Relaxed structures from a DFT study of SiH2I adsorbed on Si-terminated tetragonal MoSi2(112) precovered with 4.0 PF3 per nm²

They can include metastable forms and reference structures, such as a clean host or a free molecule. Learned potentials proposed many of the starting structures, and made any amorphous part.

A slab (F15H2IMo24P5Si61), relaxed in rev-vdW-DF2 with the first 48 atoms held:
108
Lattice="12.8556 0 0 -3.222 9.6417 0 0 0 25" pbc="T T F"
Si 3.178 3.18 6
Si 9.606 3.18 6
Si -0.039 6.394 6
Si 6.389 6.394 6
Si 3.172 9.608 6
Si 9.6 9.608 6
Si 5.609 2.397 6.673
Si 12.036 2.397 6.673
Si 2.392 5.611 6.673
Si 8.82 5.611 6.673
Si -0.825 8.825 6.673
Si 5.603 8.825 6.673
Mo 1.581 1.583 7.321
Mo 8.009 1.583 7.321
Mo 4.793 4.797 7.321
Mo 11.22 4.797 7.321
Mo 1.576 8.011 7.321
Mo 8.004 8.011 7.321
Si 3.982 0.769 7.968
Si 10.41 0.769 7.968
Si 0.765 3.983 7.968
Si 7.193 3.983 7.968
Si 3.977 7.197 7.968
Si 10.404 7.197 7.968
Si 3.196 3.199 8.641
Si 9.624 3.199 8.641
Si -0.02 6.413 8.641
Si 6.407 6.413 8.641
Si 3.191 9.627 8.641
Si 9.619 9.627 8.641
Mo 5.597 2.385 9.289
Mo 12.024 2.385 9.289
Mo 2.38 5.599 9.289
Mo 8.808 5.599 9.289
Mo -0.836 8.813 9.289
Mo 5.591 8.813 9.289
Si 1.57 1.571 9.937
Si 7.997 1.571 9.937
Si 4.781 4.785 9.937
Si 11.209 4.785 9.937
Si 1.564 7.999 9.937
Si 7.992 7.999 9.937
Si 4 0.787 10.609
Si 10.428 0.787 10.609
Si 0.784 4.001 10.609
Si 7.212 4.001 10.609
Si 3.995 7.215 10.609
Si 10.423 7.215 10.609
Mo 9.647 3.156 11.304
Mo -0.016 6.371 11.3
Mo 3.19 9.58 11.274
Mo 3.161 3.218 11.371
Mo 6.369 6.439 11.362
Mo 9.587 9.639 11.357
Si 11.984 2.449 11.786
Si 8.829 5.569 11.845
Si 2.332 5.679 11.782
Si 5.528 8.907 11.789
Si -0.804 8.782 11.905
Si 5.635 2.33 11.98
Si 4.958 4.708 12.534
Si 8.149 7.933 12.54
Si 1.726 1.509 12.56
Si 11.256 4.77 12.682
Si 1.6 7.989 12.701
Si 7.987 1.553 12.78
Mo 4.033 0.716 13.127
Mo 7.285 3.967 13.128
Mo -2.395 7.164 13.137
Mo 10.453 0.796 13.342
Mo 0.798 4.032 13.34
Mo 3.996 7.248 13.324
Si 9.58 3.132 13.867
Si -0.07 6.394 13.856
Si 3.125 9.621 13.855
Si -0.215 1.894 13.995
Si 3.025 5.056 13.959
Si 6.213 8.268 13.963
Si 9.638 9.28 14.022
Si 3.223 2.798 14.105
Si 6.386 6.012 14.101
Si 9.172 5.407 14.379
Si -0.389 8.629 14.58
Si 6.094 2.215 14.726
P 10.238 0.845 15.684
P 0.572 4.144 15.678
P 3.772 7.334 15.66
F -0.822 4.528 16.331
F 2.388 7.716 16.318
F 8.846 1.146 16.369
F 1.447 5.144 16.545
F 4.662 8.317 16.536
F 11.077 1.883 16.558
F 0.853 2.875 16.593
F 4.073 6.055 16.556
F 7.404 9.221 16.571
P 8.737 5.074 16.739
Si -1.305 8.657 16.764
H 1.186 0.309 16.931
H -2.293 7.544 16.865
F 8.156 3.711 17.243
F 3.591 2.289 17.257
F 7.675 6.074 17.315
F 5.361 3.821 17.778
F 9.873 5.277 17.796
P 5.026 2.267 17.978
I 0.182 8.427 18.728
F 4.484 2.407 19.476

A slab (F15H2IMo24P5Si61), relaxed in rev-vdW-DF2 with the first 48 atoms held:
108
Lattice="12.8556 0 0 -3.222 9.6417 0 0 0 25" pbc="T T F"
Si 3.178 3.18 6
Si 9.606 3.18 6
Si -0.039 6.394 6
Si 6.389 6.394 6
Si 3.172 9.608 6
Si 9.6 9.608 6
Si 5.609 2.397 6.673
Si 12.036 2.397 6.673
Si 2.392 5.611 6.673
Si 8.82 5.611 6.673
Si -0.825 8.825 6.673
Si 5.603 8.825 6.673
Mo 1.581 1.583 7.321
Mo 8.009 1.583 7.321
Mo 4.793 4.797 7.321
Mo 11.22 4.797 7.321
Mo 1.576 8.011 7.321
Mo 8.004 8.011 7.321
Si 3.982 0.769 7.968
Si 10.41 0.769 7.968
Si 0.765 3.983 7.968
Si 7.193 3.983 7.968
Si 3.977 7.197 7.968
Si 10.404 7.197 7.968
Si 3.196 3.199 8.641
Si 9.624 3.199 8.641
Si -0.02 6.413 8.641
Si 6.407 6.413 8.641
Si 3.191 9.627 8.641
Si 9.619 9.627 8.641
Mo 5.597 2.385 9.289
Mo 12.024 2.385 9.289
Mo 2.38 5.599 9.289
Mo 8.808 5.599 9.289
Mo -0.836 8.813 9.289
Mo 5.591 8.813 9.289
Si 1.57 1.571 9.937
Si 7.997 1.571 9.937
Si 4.781 4.785 9.937
Si 11.209 4.785 9.937
Si 1.564 7.999 9.937
Si 7.992 7.999 9.937
Si 4 0.787 10.609
Si 10.428 0.787 10.609
Si 0.784 4.001 10.609
Si 7.212 4.001 10.609
Si 3.995 7.215 10.609
Si 10.423 7.215 10.609
Mo 3.183 3.219 11.34
Mo 9.636 3.153 11.303
Mo -0.029 6.388 11.293
Mo 6.382 6.427 11.347
Mo 3.194 9.578 11.291
Mo 12.816 0.015 11.373
Si 11.991 2.471 11.779
Si 8.833 5.585 11.838
Si 5.529 8.862 11.791
Si 5.61 2.345 11.92
Si 2.323 5.672 11.851
Si -0.815 8.815 11.917
Si 4.951 4.711 12.506
Si 8.129 7.952 12.554
Si 8.023 1.545 12.693
Si 1.796 1.596 12.655
Si 11.233 4.787 12.666
Si 1.597 7.987 12.748
Mo 7.284 3.961 13.125
Mo 10.442 7.17 13.128
Mo 4.066 0.727 13.174
Mo 10.447 0.799 13.348
Mo 0.723 4.06 13.281
Mo 3.995 7.168 13.319
Si -0.092 6.411 13.848
Si 9.566 3.125 13.871
Si 3.089 4.536 13.902
Si 3.199 9.579 13.871
Si -0.202 1.894 13.975
Si 6.385 6.042 14.033
Si 6.164 8.297 13.991
Si 9.647 9.286 14.019
Si 9.177 5.402 14.367
Si 5.997 2.237 14.46
Si -0.433 8.638 14.579
Si 3.563 2.379 14.944
P 0.508 4.216 15.605
P 10.243 0.821 15.695
P 3.727 7.155 15.658
F -0.913 4.5 16.265
F 2.408 7.683 16.347
F 8.834 1.047 16.375
F 0.866 2.971 16.547
F 1.3 5.268 16.485
F 3.93 5.851 16.548
F 4.728 8.046 16.529
F 11.037 1.876 16.584
F 7.452 9.196 16.564
P 8.747 5.094 16.707
H -2.566 7.919 16.82
Si -1.334 8.761 16.772
P 4.684 2.37 16.887
H 1.494 0.543 17
F 8.364 3.686 17.274
F 7.56 5.958 17.259
F 5.558 1.152 17.38
F 5.519 3.62 17.369
F 9.854 5.504 17.73
F 3.688 2.377 18.122
I 0.034 8.088 18.714

A slab (F15H2IMo24P5Si61), relaxed in rev-vdW-DF2 with the first 48 atoms held:
108
Lattice="12.8556 0 0 -3.222 9.6417 0 0 0 25" pbc="T T F"
Si 3.178 3.18 6
Si 9.606 3.18 6
Si -0.039 6.394 6
Si 6.389 6.394 6
Si 3.172 9.608 6
Si 9.6 9.608 6
Si 5.609 2.397 6.673
Si 12.036 2.397 6.673
Si 2.392 5.611 6.673
Si 8.82 5.611 6.673
Si -0.825 8.825 6.673
Si 5.603 8.825 6.673
Mo 1.581 1.583 7.321
Mo 8.009 1.583 7.321
Mo 4.793 4.797 7.321
Mo 11.22 4.797 7.321
Mo 1.576 8.011 7.321
Mo 8.004 8.011 7.321
Si 3.982 0.769 7.968
Si 10.41 0.769 7.968
Si 0.765 3.983 7.968
Si 7.193 3.983 7.968
Si 3.977 7.197 7.968
Si 10.404 7.197 7.968
Si 3.196 3.199 8.641
Si 9.624 3.199 8.641
Si -0.02 6.413 8.641
Si 6.407 6.413 8.641
Si 3.191 9.627 8.641
Si 9.619 9.627 8.641
Mo 5.597 2.385 9.289
Mo 12.024 2.385 9.289
Mo 2.38 5.599 9.289
Mo 8.808 5.599 9.289
Mo -0.836 8.813 9.289
Mo 5.591 8.813 9.289
Si 1.57 1.571 9.937
Si 7.997 1.571 9.937
Si 4.781 4.785 9.937
Si 11.209 4.785 9.937
Si 1.564 7.999 9.937
Si 7.992 7.999 9.937
Si 4 0.787 10.609
Si 10.428 0.787 10.609
Si 0.784 4.001 10.609
Si 7.212 4.001 10.609
Si 3.995 7.215 10.609
Si 10.423 7.215 10.609
Mo 3.183 3.219 11.34
Mo 9.636 3.154 11.303
Mo -0.029 6.388 11.293
Mo 6.382 6.427 11.347
Mo 3.194 9.578 11.292
Mo 12.816 0.015 11.372
Si 11.991 2.471 11.78
Si 8.832 5.586 11.838
Si 5.529 8.863 11.791
Si 5.609 2.346 11.921
Si 2.323 5.673 11.851
Si -0.815 8.816 11.917
Si 4.951 4.711 12.506
Si 8.129 7.952 12.554
Si 8.023 1.546 12.693
Si 1.795 1.596 12.655
Si 11.233 4.788 12.665
Si 1.597 7.987 12.748
Mo 7.284 3.962 13.125
Mo 10.442 7.171 13.128
Mo 4.065 0.727 13.174
Mo 10.447 0.8 13.348
Mo 0.723 4.061 13.28
Mo 3.995 7.168 13.319
Si -0.092 6.412 13.848
Si 9.565 3.126 13.871
Si 3.088 4.538 13.903
Si 3.198 9.581 13.871
Si -0.203 1.897 13.977
Si 6.386 6.043 14.033
Si 6.165 8.298 13.992
Si 9.647 9.287 14.017
Si 9.176 5.404 14.369
Si 5.996 2.239 14.462
Si -0.433 8.638 14.58
Si 3.561 2.381 14.941
P 0.507 4.22 15.605
P 10.244 0.824 15.695
P 3.728 7.158 15.658
F -0.913 4.507 16.265
F 2.41 7.687 16.348
F 8.834 1.045 16.376
F 0.863 2.975 16.547
F 1.302 5.272 16.483
F 3.929 5.853 16.549
F 4.731 8.048 16.528
F 11.034 1.883 16.583
F 7.459 9.202 16.565
P 8.739 5.089 16.706
H -2.564 7.903 16.82
Si -1.338 8.755 16.771
P 4.678 2.37 16.887
H 1.476 0.534 16.997
F 8.34 3.681 17.261
F 7.559 5.962 17.259
F 5.556 1.155 17.381
F 5.505 3.624 17.373
F 9.846 5.48 17.738
F 3.678 2.369 18.119
I 0.033 8.095 18.716

A slab (F15H2IMo24P5Si61), relaxed in rev-vdW-DF2 with the first 48 atoms held:
108
Lattice="12.8556 0 0 -3.222 9.6417 0 0 0 25" pbc="T T F"
Si 3.178 3.18 6
Si 9.606 3.18 6
Si -0.039 6.394 6
Si 6.389 6.394 6
Si 3.172 9.608 6
Si 9.6 9.608 6
Si 5.609 2.397 6.673
Si 12.036 2.397 6.673
Si 2.392 5.611 6.673
Si 8.82 5.611 6.673
Si -0.825 8.825 6.673
Si 5.603 8.825 6.673
Mo 1.581 1.583 7.321
Mo 8.009 1.583 7.321
Mo 4.793 4.797 7.321
Mo 11.22 4.797 7.321
Mo 1.576 8.011 7.321
Mo 8.004 8.011 7.321
Si 3.982 0.769 7.968
Si 10.41 0.769 7.968
Si 0.765 3.983 7.968
Si 7.193 3.983 7.968
Si 3.977 7.197 7.968
Si 10.404 7.197 7.968
Si 3.196 3.199 8.641
Si 9.624 3.199 8.641
Si -0.02 6.413 8.641
Si 6.407 6.413 8.641
Si 3.191 9.627 8.641
Si 9.619 9.627 8.641
Mo 5.597 2.385 9.289
Mo 12.024 2.385 9.289
Mo 2.38 5.599 9.289
Mo 8.808 5.599 9.289
Mo -0.836 8.813 9.289
Mo 5.591 8.813 9.289
Si 1.57 1.571 9.937
Si 7.997 1.571 9.937
Si 4.781 4.785 9.937
Si 11.209 4.785 9.937
Si 1.564 7.999 9.937
Si 7.992 7.999 9.937
Si 4 0.787 10.609
Si 10.428 0.787 10.609
Si 0.784 4.001 10.609
Si 7.212 4.001 10.609
Si 3.995 7.215 10.609
Si 10.423 7.215 10.609
Mo 3.163 3.193 11.317
Mo 9.625 3.16 11.312
Mo -0.015 6.371 11.321
Mo 6.402 6.41 11.288
Mo 3.194 9.616 11.292
Mo 12.802 0.002 11.38
Si 5.607 2.391 11.837
Si 11.969 2.461 11.784
Si 2.374 5.633 11.844
Si 8.826 5.598 11.825
Si -0.819 8.796 11.844
Si 5.594 8.814 11.897
Si 1.739 1.531 12.57
Si 4.873 4.774 12.611
Si 7.993 7.969 12.648
Si 8.026 1.561 12.657
Si 11.242 4.763 12.736
Si 1.62 7.995 12.658
Mo 4.02 7.231 13.122
Mo 4.042 0.773 13.167
Mo 7.222 3.995 13.151
Mo 10.447 7.183 13.164
Mo 10.394 0.776 13.403
Mo 0.842 4.057 13.357
Si 3.283 3.036 13.92
Si 9.564 3.167 13.882
Si 6.444 6.323 13.878
Si -0.08 6.377 13.886
Si 3.173 9.498 13.901
Si -0.206 1.885 13.966
Si 9.552 9.259 14.066
Si 3.018 5.363 14.247
Si 5.995 2.159 14.343
Si 9.037 5.474 14.344
Si -0.508 8.657 14.38
Si 5.691 8.5 14.563
P 10.367 0.979 15.74
P 0.705 4.125 15.706
F -0.651 4.48 16.442
F 9.029 1.304 16.539
F 11.226 2.101 16.482
F 1.093 2.855 16.587
F 1.592 5.147 16.574
H 4.735 6.359 16.608
P 5.428 2.073 16.684
P 8.584 5.345 16.693
Si 4.723 7.858 16.671
P -0.711 8.19 16.672
H 3.303 8.342 16.656
F 7.695 9.452 16.672
F 4.694 3.382 17.148
F 7.212 4.76 17.186
F -1.559 6.99 17.233
F 4.469 1.007 17.337
F 8.514 6.753 17.369
F 0.614 7.962 17.48
F -1.341 9.354 17.518
F 6.59 2.037 17.738
F 9.553 4.604 17.677
I 5.5 8.382 18.983

A slab (F15H2IMo24P5Si61), relaxed in rev-vdW-DF2 with the first 48 atoms held:
108
Lattice="12.8556 0 0 -3.222 9.6417 0 0 0 25" pbc="T T F"
Si 3.178 3.18 6
Si 9.606 3.18 6
Si -0.039 6.394 6
Si 6.389 6.394 6
Si 3.172 9.608 6
Si 9.6 9.608 6
Si 5.609 2.397 6.673
Si 12.036 2.397 6.673
Si 2.392 5.611 6.673
Si 8.82 5.611 6.673
Si -0.825 8.825 6.673
Si 5.603 8.825 6.673
Mo 1.581 1.583 7.321
Mo 8.009 1.583 7.321
Mo 4.793 4.797 7.321
Mo 11.22 4.797 7.321
Mo 1.576 8.011 7.321
Mo 8.004 8.011 7.321
Si 3.982 0.769 7.968
Si 10.41 0.769 7.968
Si 0.765 3.983 7.968
Si 7.193 3.983 7.968
Si 3.977 7.197 7.968
Si 10.404 7.197 7.968
Si 3.196 3.199 8.641
Si 9.624 3.199 8.641
Si -0.02 6.413 8.641
Si 6.407 6.413 8.641
Si 3.191 9.627 8.641
Si 9.619 9.627 8.641
Mo 5.597 2.385 9.289
Mo 12.024 2.385 9.289
Mo 2.38 5.599 9.289
Mo 8.808 5.599 9.289
Mo -0.836 8.813 9.289
Mo 5.591 8.813 9.289
Si 1.57 1.571 9.937
Si 7.997 1.571 9.937
Si 4.781 4.785 9.937
Si 11.209 4.785 9.937
Si 1.564 7.999 9.937
Si 7.992 7.999 9.937
Si 4 0.787 10.609
Si 10.428 0.787 10.609
Si 0.784 4.001 10.609
Si 7.212 4.001 10.609
Si 3.995 7.215 10.609
Si 10.423 7.215 10.609
Mo 3.202 3.153 11.27
Mo 9.611 3.234 11.34
Mo -0.045 6.432 11.341
Mo 6.398 6.382 11.255
Mo 9.627 9.573 11.276
Mo 6.388 0.021 11.371
Si 5.553 2.482 11.778
Si 8.737 5.691 11.842
Si -0.895 8.862 11.796
Si 12.043 2.349 11.923
Si 2.417 5.577 11.888
Si 5.616 8.804 11.962
Si -1.458 4.726 12.503
Si 8.235 1.592 12.641
Si 1.715 7.946 12.561
Si 1.593 1.544 12.695
Si 4.783 4.779 12.73
Si 7.997 7.983 12.783
Mo 10.51 0.755 13.147
Mo 0.856 3.958 13.11
Mo 4.025 7.159 13.12
Mo 4.008 0.804 13.329
Mo 7.152 4.05 13.263
Mo 10.42 7.154 13.331
Si 3.141 3.163 13.819
Si 6.352 6.408 13.821
Si 9.631 9.595 13.845
Si 6.237 1.847 13.941
Si 9.502 4.62 13.891
Si -0.248 8.285 13.992
Si -0.014 6.03 14.079
Si 3.202 9.238 14.079
Si -0.438 2.253 14.473
Si 2.803 5.409 14.544
Si 6.007 8.65 14.607
Si 9.957 2.464 14.86
P 6.951 4.174 15.594
P 3.759 0.964 15.662
P 10.052 7.233 15.66
F 2.327 1.14 16.31
F 5.563 4.562 16.259
F 8.664 7.656 16.289
F 4.478 2.106 16.502
F 7.22 2.89 16.508
F 7.818 5.153 16.49
F -1.926 8.237 16.532
F 10.324 5.967 16.58
F 1.028 9.422 16.596
P 10.991 2.316 16.875
Si 2.503 4.986 16.858
H 2.03 3.583 17.034
F 7.416 0.092 17.331
F 11.708 0.983 17.305
F -0.935 3.436 17.475
P 4.842 8.289 17.571
H 3.687 5.25 17.718
I 0.719 6.43 17.753
F 9.93 2.345 18.05
F 6.266 8.775 18.102
F 4.191 8.034 19.009

A slab (F15Mo24P5Si60), relaxed in rev-vdW-DF2 with the first 48 atoms held:
104
Lattice="12.8556 0 0 -3.222 9.6417 0 0 0 25" pbc="T T F"
Si 3.178 3.18 6
Si 9.606 3.18 6
Si -0.039 6.394 6
Si 6.389 6.394 6
Si 3.172 9.608 6
Si 9.6 9.608 6
Si 5.609 2.397 6.673
Si 12.036 2.397 6.673
Si 2.392 5.611 6.673
Si 8.82 5.611 6.673
Si -0.825 8.825 6.673
Si 5.603 8.825 6.673
Mo 1.581 1.583 7.321
Mo 8.009 1.583 7.321
Mo 4.793 4.797 7.321
Mo 11.22 4.797 7.321
Mo 1.576 8.011 7.321
Mo 8.004 8.011 7.321
Si 3.982 0.769 7.968
Si 10.41 0.769 7.968
Si 0.765 3.983 7.968
Si 7.193 3.983 7.968
Si 3.977 7.197 7.968
Si 10.404 7.197 7.968
Si 3.196 3.199 8.641
Si 9.624 3.199 8.641
Si -0.02 6.413 8.641
Si 6.407 6.413 8.641
Si 3.191 9.627 8.641
Si 9.619 9.627 8.641
Mo 5.597 2.385 9.289
Mo 12.024 2.385 9.289
Mo 2.38 5.599 9.289
Mo 8.808 5.599 9.289
Mo -0.836 8.813 9.289
Mo 5.591 8.813 9.289
Si 1.57 1.571 9.937
Si 7.997 1.571 9.937
Si 4.781 4.785 9.937
Si 11.209 4.785 9.937
Si 1.564 7.999 9.937
Si 7.992 7.999 9.937
Si 4 0.787 10.609
Si 10.428 0.787 10.609
Si 0.784 4.001 10.609
Si 7.212 4.001 10.609
Si 3.995 7.215 10.609
Si 10.423 7.215 10.609
Mo 3.178 3.234 11.334
Mo 9.636 3.153 11.297
Mo -0.039 6.379 11.262
Mo 6.382 6.43 11.346
Mo 3.201 9.572 11.283
Mo 12.818 0.016 11.374
Si 11.99 2.468 11.777
Si 8.832 5.591 11.832
Si 2.305 5.696 11.841
Si 5.532 8.864 11.788
Si 5.611 2.34 11.912
Si -0.806 8.798 11.996
Si 4.962 4.708 12.491
Si 1.807 1.594 12.645
Si 8.141 7.963 12.572
Si 8.02 1.538 12.703
Si 11.237 4.782 12.661
Si 1.56 7.988 12.809
Mo 7.285 3.957 13.12
Mo 10.44 7.153 13.122
Mo 4.085 0.76 13.153
Mo 10.448 0.791 13.346
Mo 0.717 4.057 13.275
Mo 3.993 7.148 13.332
Si -0.098 6.431 13.835
Si 9.568 3.115 13.867
Si 3.074 4.619 13.886
Si 3.209 9.579 13.857
Si -0.196 1.87 13.957
Si 6.39 6.035 14.026
Si 6.166 8.289 13.982
Si 9.711 9.271 14.057
Si 9.175 5.388 14.348
Si 5.981 2.232 14.456
Si -0.306 8.638 14.781
Si 3.486 2.46 14.855
P 0.486 4.199 15.601
P 10.247 0.821 15.692
P 3.717 7.167 15.673
F -0.939 4.476 16.26
F 8.843 1.093 16.372
F 2.395 7.67 16.379
F 0.843 2.95 16.538
F 1.27 5.253 16.489
F 4.712 8.073 16.535
F 11.07 1.851 16.579
F 3.944 5.861 16.558
F 7.415 9.184 16.563
P 8.849 5.255 16.701
P 4.685 2.471 16.797
F 7.565 5.973 17.241
F 5.316 1.128 17.342
F 5.708 3.577 17.301
F 8.78 3.91 17.5
F 9.933 6.024 17.521
F 3.68 2.686 18.015
